Zn₈IrMg₃ (space group #156), neutral Zn antisite on the Mg site (Zn_Mg) (next to 1 Ir, 3 Mg and 12 Zn), 36-atom cell | DFT-PBEsol | mean density of states in a window of roughly ±0.4 eV centred on E_F: 0.272 states/eV per atom